Computed values

With vdW-DF2, we obtain for a neutral missing molybdenum atom (site 2 of 3) in ordered MoS0.5Te1.5 in No. 187 (36-atom simulation cell) (remark: doubtful) a net spin magnetisation per cell of 0.360 Bohr magnetons and a largest on-site spin moment of 0.030 Bohr magnetons.
Calculations on a tin-on-arsenic substitution (site 4 of 8) in ordered In0.625Ga0.375As in No. 6 (sublattice concentration 1/16) with r2SCAN+D3(BJ)-ATM (remark: doubtful: the moment doesn't fit the electron count, so bands are partly filled on this k-mesh) yield a net spin magnetisation per cell of 0.630 Bohr magnetons and a largest on-site spin moment of 0.129 Bohr magnetons.
Calculations on a cadmium-on-silver substitution in AgCuAsO4 in No. 82 (sublattice concentration 1/4) with DFT (r2SCAN) yield a net spin magnetisation per cell of 3 Bohr magnetons and a largest on-site spin moment of 0.552 Bohr magnetons.
With LDA+U, we obtain for Co substituting for Hg in zinc-blende HgSe in F-43m (12.5% Co) a net spin magnetisation per cell of 2.969 Bohr magnetons and a largest on-site spin moment of 2.457 Bohr magnetons.